Computed values

revPBE predicts that ScGa2AlN4 (space group Pm) (under uniaxial strain of +2% in the [010] direction, other dimensions fixed) has a computed smallest direct gap of 2.650 eV.

r2SCAN meta-GGA predicts that Zr2TiGeO8 (space group Cm) (-3.6% (010) biaxial strain, out-of-plane dimension fixed) has a computed smallest direct gap of 3.661 eV.

HSE06@PBE predicts that HfZrSnGeO8 (space group Pm) (-0.5% uniaxial strain along [001]) has a computed smallest direct gap of 3.868 eV.

GW (G0W0 from PBEsol) predicts that CsRbO (space group F-43m) ((001) biaxial strain, ε = -1.5%) has a computed smallest direct gap of 3.368 eV.

DFT (PBE) predicts that Bi2S3 (space group Pnma) (lattice fixed to that of Bi2Se3) has a computed smallest direct gap of 1.360 eV.

DFT (PBEsol) predicts that BaSrHf2O6 (space group P4/mmm) (+1.2% [110] uniaxial strain) has a computed smallest direct gap of 3.776 eV.

DFT-LDA predicts that SnGeO4 (space group Cmmm) (-1.5% [001] uniaxial strain) has a computed smallest direct gap of 1.033 eV.

rSCAN predicts that GeSi4 (space group R-3m) (-1.5% biaxial strain in the (0001) plane) has a computed smallest direct gap of 1.693 eV.